First-principles data

[RPBE on rescaled r²SCAN geometries] Al1 C1 V2 (space group P63/mmc), N interstitial, P_NH3 = P_H2 = 1 bar, solid solution only, compounds not considered (remark: not checked against measurements; beyond the dilute limit, so only a formal value): log10 of the solubility in N atoms per host atom (400 °C) = -1.6, log10 of the solubility in N atoms per host atom (800 °C) = -0.6
[PBEsol on rescaled r²SCAN geometries] Al1 Ni3 (space group Pm-3m), N interstitial, P_N2 = 1 bar, solid solution only, compounds not considered (remark: not checked against measurements; run without spin, though r2SCAN would give the crystal moments; beyond the dilute limit, so only a formal value): log10 of the solubility in N atoms per host atom (100 °C) = 3.2, log10 of the solubility in N atoms per host atom (400 °C) = -0.6
[r²SCAN+rVV10 on rescaled r²SCAN geometries] RuTi (space group Pm-3m), interstitial N, under 1 bar each of NH3 and H2, if no compound forms (remark: not checked against measurements): log10 of the solubility in N atoms per host atom (100 °C) = -3.7